Simulation summary

We ran PBEsol on a neutral Ir antisite on the Ta site (IrTa) in IrTa₂B₂ (P4/mbm) (30-atom supercell, referenced to the pure elements) and found that its energy of formation is 1.5 eV.

When a neutral Zn-on-In antisite in Hf4ZnInN2 (P-6m2) (32-atom cell, from the pure elements) is calculated with MACE-MPA-0 (machine-learned potential), the energy of formation is 0.1 eV.

We ran r²SCAN+rVV10 on a neutral C vacancy in Ti2VCN2 (I4/mmm) (30-atom cell, from the pure elements) and found that its energy of formation is 0.4 eV.

When a neutral vacant Ga site (VGa) in SnGaAu₄Sb₂ (I4/mmm) (32-atom supercell, referenced to the pure elements) is calculated with SevenNet-0 (machine-learned potential), the energy of formation is 0.3 eV.

We ran MACE-MPA-0 (machine-learned potential) on a neutral vacant Sb site (VSb) (site 3 of 3) in Ga₅InP₃Sb₃ (P1) (24-atom supercell, referenced to the pure elements) and found that its energy of formation is 1.8 eV.

We ran r2SCAN on a neutral vacant S site (VS) (6-fold site) in HfCa₆S₈ (Fm3̄m) (30-atom supercell, referenced to the pure elements) and found that its energy of formation is 5.3 eV.

We ran PBEsol on a neutral O interstitial in SrMg2Ti2O7 (Imm2) (24-atom cell, from the pure elements) and found that its energy of formation is 1.2 eV.

We ran PBEsol on a neutral vacant B site (VB) (site 3 of 3) in Sr₂H₃B₅O₁₁ (C2) (42-atom supercell, referenced to the pure elements) and found that its energy of formation is 8.9 eV.

When a neutral vacant Ir site (VIr) in Al₄Cu₂NiIr (Cmm2) (32-atom supercell, referenced to the pure elements) is calculated with AM05 (remark: doubtful: it includes the strain energy of another functional's geometry), the energy of formation is 3.0 eV.

When a neutral vacant Mg site (VMg) (site 1 of 3) in Zn₃CdMg₃O₇ (R3m) (42-atom supercell, referenced to the pure elements) is calculated with MACE-MPA-0 (machine-learned potential), the energy of formation is 7.0 eV.

When a neutral vacant Se site (VSe) (site 2 of 2) in Sr₅SSe₄ (I4/mmm) (30-atom supercell, referenced to the pure elements) is calculated with r2SCAN, the energy of formation is 5.2 eV.

We ran PBEsol on a neutral Co-on-Ni antisite (site 3 of 3) in CoNi7 (P-6m2) (24-atom cell, Ni-rich) and found that its energy of formation is -0.3 eV.

When a neutral vacant Al site (VAl) (site 2 of 2) in Al₂FeBiO₆ (R3) (40-atom supercell, referenced to the pure elements) is calculated with PBEsol (remark: not the ground state; doubtful), the energy of formation is 7.2 eV.

We ran PBEsol on a neutral vacant Pt site (VPt) (next to 4 Al, 4 Pd and 4 Ti) in Al₂PdPt₂MnTi₂ (P4̄m2) (32-atom supercell, referenced to the pure elements) and found that its energy of formation is 2.4 eV.

We ran MS1 on a neutral vacant Sn site (VSn) (site 1 of 3) in Sn₃PbS₄ (Pm) (32-atom supercell, referenced to the pure elements) (remark: doubtful: it includes the strain energy of another functional's geometry) and found that its energy of formation is 1.6 eV.

When a neutral vacant In site (VIn) (next to 4 Sb) in Al₃In₃PSb₅ (P3m1) (36-atom supercell, referenced to the pure elements) is calculated with SOGGA (remark: doubtful), the energy of formation is 1.6 eV.

We ran PBEsol on a neutral vacant Hf site (VHf) (14-fold site) in GaInCu₂Pd₂Hf₂ (P4̄m2) (32-atom supercell, referenced to the pure elements) and found that its energy of formation is 1.7 eV.

We ran LDA on a neutral vacant O site (VO) (next to 3 Bi and 1 Pb) in BiPbO₂F (P2₁/m) (30-atom supercell, referenced to the pure elements) (remark: doubtful: it includes the strain energy of another functional's geometry) and found that its energy of formation is 3.7 eV.

We ran r2SCAN on a neutral vacant Pd site (Va(Pd)) in PdPt₂V (P4/mmm) (32-atom supercell, referenced to the pure elements) and found that its energy of formation is 1.6 eV.

We ran PBEsol on neutral B at an interstitial site (Bᵢ) in CoRhZr₄ (I422) (24-atom supercell, referenced to the pure elements) and found that its energy of formation is -0.1 eV.

We ran r2SCAN on a neutral vacant Sb site (VSb) in Nb₃Sb (Pm3̄n) (Sb-rich limit, 32-atom supercell) and found that its energy of formation is 5.6 eV.

When a neutral Cu interstitial in Y6VO12 (R-3) (38-atom cell, from the pure elements) is calculated with optPBE-vdW (remark: doubtful: it includes the strain energy of another functional's geometry), the energy of formation is -0.6 eV.

When a neutral V interstitial in Zr3Ti3V4Si6 (Amm2) (32-atom cell, from the pure elements) is calculated with PBEsol, the energy of formation is 2.2 eV.

When a neutral K antisite on the Au site (KAu) in Au₃Na₂KP₂ (R3̄m) (32-atom supercell, referenced to the pure elements) is calculated with HSE06 (remark: doubtful: it includes the strain energy of another functional's geometry), the energy of formation is 2.0 eV.

When a neutral Sr vacancy in Sr6PdNi (P-31c) (32-atom cell, from the pure elements) is calculated with optB88-vdW (remark: doubtful: it includes the strain energy of another functional's geometry), the energy of formation is 2.1 eV.

We ran r²SCAN+SOC on a neutral In-on-W antisite in WInO4 (Cmmm) (24-atom cell, from the pure elements) and found that its energy of formation is 0.3 eV.

We ran HSE06 on a neutral native N interstitial (Nᵢ) in pyrite-type palladium pernitride (Pd-rich limit, 48-atom supercell) (remark: doubtful: it includes the strain energy of another functional's geometry) and found that its energy of formation is 2.9 eV.

We ran LDA on a neutral Al vacancy (site 1 of 6) in Al3PAsSb (P1) (48-atom cell, from the pure elements) (remark: doubtful: it includes the strain energy of another functional's geometry) and found that its energy of formation is 3.8 eV.

We ran PBEsol on a neutral native F interstitial (Fᵢ) in Be₃Sr₃NaB₃O₉F₄ (R3m) (46-atom supercell, referenced to the pure elements) and found that its energy of formation is -0.6 eV.

When a neutral Ga vacancy in Ta5GaB2 (Fmmm) (32-atom cell, from the pure elements) is calculated with HSE06 (remark: doubtful: it includes the strain energy of another functional's geometry), the energy of formation is 4.4 eV.

We ran WC on a neutral vacant Hf site (VHf) in TiHfC₂ (P4/nmm) (32-atom supercell, referenced to the pure elements) (remark: doubtful: it includes the strain energy of another functional's geometry) and found that its energy of formation is 9.5 eV.

We ran SCAN on a neutral Al antisite on the As site (AlAs) (next to 1 Al and 3 In) in Al₃In₄As₇ (Imm2) (28-atom supercell, referenced to the pure elements) (remark: doubtful: it includes the strain energy of another functional's geometry) and found that its energy of formation is 2.7 eV.